Computed values

At the HISS level, the (11-20) facet of niobium silver tin carbide Nb4AgSnC2 (P-6m2) (6.3-Å-thick slab) shows an E_vac − EF of 3.73 eV.